Ti2Ru3 [I4/mmm]; PET-OMat-S (machine-learned potential); polycrystalline shear modulus in the Voigt-Reuss-Hill approximation: 92.89 GPa; Hill-averaged Young's modulus: 243.3 GPa; second-order elastic constant C11: 359.4 GPa; second-order elastic constant C12: 138.9 GPa; second-order elastic constant C13: 141.9 GPa; second-order elastic constant C33: 350.7 GPa
MnFe2Al3 [P4/mmm]; DFT-PBEsol; net magnetic moment μ: 0.53 μB per atom
CaPd2 [Imma]; DFT-PBEsol; ρ: 7.148 g/cm3; mean nearest-neighbour distance: 2.733 Å; cell parameter a: 4.429 Å; unit cell dimension b: 6.939 Å; c-axis lattice parameter: 7.648 Å; mean distance between the palladium site and the 10 closest atoms: 2.930 Å
Na2LaBiTe3S [Pm]; DFT-HSE06; harmonic mean of the directional hole effective masses: 0.540 m_0